Calculated properties

compound, symmetry, system, theory, remark, result
rutile titanium(IV) oxide, -, "Ti-site Os (OsTi), charge +3, spin 1/2, about D2h symmetry, nucleus: O with 1 Os at 1.84 Å and 2 Ti at 2.14 to 2.15 Å, 1.84 Å from the atom with the most spin, mean of 2 alike", r2SCAN on HSE06 geometries, -, C_Q(¹⁷O) -1.68 MHz; spin density integrated over the atom's Voronoi cell -0.017 electrons
corundum (aluminum(III) oxide), -, "Al-site vanadium, charge 0, spin 1, about C3 symmetry, nucleus: O with 3 Al at 1.84 to 1.97 Å and 1 V at 1.95 Å, 1.95 Å from the atom with the most spin, mean of 3 alike", r2SCAN on HSE06 geometries, -, C_Q(¹⁷O) 1.92 MHz; spin density integrated over the atom's Voronoi cell 0.033 electrons
monoclinic zirconium(IV) oxide, "P21/c, no. 14", "F–Ti complex (F(i)–Ti(Zr)), charge -2, spin 1/2, about C1 symmetry, nucleus: O with 2 Zr at 2.04 to 2.07 Å, 1 Ti at 2.13 Å and 1 F at 2.30 Å, 2.13 Å from the atom with the most spin", r2SCAN on HSE06 geometries, -, C_Q(¹⁷O) 2.51 MHz; spin density integrated over the atom's Voronoi cell 0.015 electrons
monoclinic hafnium(IV) oxide, -, "In–In complex (InHf–InHf), charge -1, spin 1/2, about C1 symmetry, nucleus: O with 3 Hf at 2.04 to 2.15 Å, 2.74 Å from the atom with the most spin", r2SCAN on HSE06 geometries, this charge is never the stable one, C_Q(¹⁷O) -1.32 MHz; spin density integrated over the atom's Voronoi cell 0.067 electrons
cubic yttrium sesquioxide, -, "Y-site Zn (ZnY), charge -2, spin 1/2, on the Y site with 6 O at a mean 2.28 Å, about C1 symmetry, nucleus: O with 1 Zn at 2.01 Å and 3 Y at 2.23 to 2.29 Å, 2.01 Å from the atom with the most spin", r2SCAN on HSE06 geometries, this charge is never the stable one, C_Q(¹⁷O) -2.16 MHz; spin density integrated over the atom's Voronoi cell 0.073 electrons
hafnium zirconate, "Pc, no. 7", "vacancy–Y complex (VO–YZr), polar orthorhombic phase, Hf and Zr in alternate (001) planes, charge 0, spin 1/2, on the O site with 1 Hf and 2 Zr at a mean 2.11 Å, about C1 symmetry, nucleus: O with 2 Zr at 2.10 to 2.36 Å and 2 Hf at 2.17 to 2.20 Å, 2.2 Å from the atom with the most spin", PBEsol on HSE06 geometries, "the sign means little, as η is near 1", C_Q(¹⁷O) -0.86 MHz
beta-gallium sesquioxide, "C2/m, no. 12", "Ga-site Pb (PbGa), charge 0, spin 1/2, on the Ga site with 6 O at a mean 2.00 Å, about Cs symmetry, nucleus: O with 2 Ga at 1.83 to 1.93 Å and 1 Pb at 2.20 Å, 2.2 Å from the atom with the most spin, mean of 2 alike", r2SCAN on HSE06 geometries, this charge is never the stable one, C_Q(¹⁷O) 4.47 MHz; spin density integrated over the atom's Voronoi cell 0.140 electrons
hafnium(IV) silicate, "I41/amd, no. 141", "Si–N complex (SiHf–NO), charge 0, spin 1/2, about Cs symmetry, nucleus: O with 1 Si at 1.63 Å and 2 Hf at 2.11 to 2.27 Å, 2.92 Å from the atom with the most spin, mean of 2 alike", r2SCAN on HSE06 geometries, "the sign means little, as η is near 1", C_Q(¹⁷O) -2.65 MHz
MgO, Fm-3m, "Na on Mg's site next to a vacancy of O, charge 0, spin 1/2, about C4v symmetry, nucleus: O with 6 Mg at 2.09 to 2.11 Å, 4.66 Å from the atom with the most spin, mean of 4 alike", r2SCAN on HSE06 geometries, -, C_Q(¹⁷O) -0.05 MHz; spin density integrated over the atom's Voronoi cell 0.001 electrons
α-quartz SiO2, P3221, "As on Si's site next to Sn on Si's site, charge 0, spin 1/2, about C1 symmetry, nucleus: O with 1 Si at 1.63 Å and 1 As at 1.75 Å, 1.75 Å from the atom with the most spin", r2SCAN on HSE06 geometries, this charge is never the stable one, C_Q(¹⁷O) -7.24 MHz; spin density integrated over the atom's Voronoi cell 0.053 electrons
tetragonal SrTiO3, I4/mcm, "Ir on Ti's site, charge 0, spin 1/2, about C1 symmetry, nucleus: O with 1 Ir at 1.95 Å, 1 Ti at 2.00 Å and 3 Sr at 2.65 to 2.77 Å, 1.95 Å from the atom with the most spin", r2SCAN on HSE06 geometries, some of the distortion may be the host's own, C_Q(¹⁷O) -4.96 MHz; spin density integrated over the atom's Voronoi cell 0.102 electrons